compound & symmetry & system & functional & result & measured \\
\hline
HfO2 (hafnium dioxide) & P4_2/nmc & at 2.5 GPa & r2SCAN & unit-cell edge length a 3.550 Å; lattice constant c 5.143 Å; crystallographic density Dx 10.79 g/cc; mean nearest-neighbour (NN) spacing 2.050 Å; d_min(Hf–first shell) 2.050 Å; distance from Hf to its farthest first-shell neighbor 2.050 Å & HfO2 (phase not stated) at ambient pressure: density = 10.108 g/cm³ (X-ray diffraction) \\
Li2YAlO4 & I-42m & - & r2SCAN & cell volume per atom 10.2 A^3/atom & - \\